Simulation summary

compound; symmetry; functional; remark; ΔH_f [eV/atom]
TaV5C4Si2; P-3m1; DFT-LDA; -; -0.59
Ge3C; Cm; GGA-PBEsol; -; 0.52
Pt6PdSi2; P-62m; GGA-PBEsol; -; -0.29
WMoGeSi3; Cm; revPBE; doubtful: it includes the strain energy of another functional's geometry; -0.27
LiInSe2; I4/mcm; r²SCAN; -; -0.87
Cd4GeSiO8; P3m1; MACE-MPA-0 (machine-learned potential); -; -1.69
Au4Ag5Sn3; P3m1; GGA-PBE; doubtful: it includes the strain energy of another functional's geometry; 0.00
GaNi2Cu; Fm-3m; GGA-PBEsol; -; -0.28
NbZr2TiSi4; Pm; r²SCAN; doubtful: it includes the strain energy of another functional's geometry; -0.83
CuZnNI; R3m; PET-OMat-S (machine-learned potential); -; 0.42
Rb3NbSe4; I-42m; GGA-PBEsol; -; -0.96
K2TiMoO6; P4/mmm; revTPSS; doubtful: it includes the strain energy of another functional's geometry; -2.22